| crystal | space group | case | theory | remark | defect formation energy [eV] |
|---|---|---|---|---|---|
| Rb3OI | P63/mmc | neutral I vacancy, 30-atom cell, from the pure elements | DFT (r2SCAN) | - | 4.03 |
| MgZr2In | I4/mmm | neutral H interstitial, 32-atom cell, from the pure elements | DFT-PBEsol | - | -0.74 |
| Ca2MnPd9 | P4/mmm | neutral Pd-on-Ca antisite, 24-atom cell, from the pure elements | DFT (r2SCAN) | - | 1.95 |
| MgNi₄P₂ | P4₂/mnm | neutral nickel on the magnesium site, 28-atom supercell, elemental reference states | MACE-MPA-0 (machine-learned potential) | - | 1.26 |
| MgCdZn2O4 | I-4 | neutral Mg vacancy, 32-atom cell, from the pure elements | MS0 | doubtful: it includes the strain energy of another functional's geometry | 7.85 |
| CoAgCu₄ | P4mm | neutral silver on the cobalt site, 54-atom supercell, elemental reference states | PET-OMat-S (machine-learned potential) | - | 0.11 |
| Sc2IrPd3Si4 | P-4m2 | neutral Si vacancy (site 2 of 3), 40-atom cell, from the pure elements | DFT (r2SCAN) | - | 1.07 |
| Cd₄STe₃ | P4̄m2 | neutral sulfur on the tellurium site (site 1 of 2), 32-atom supercell, elemental reference states | DFT-PBEsol | - | -0.39 |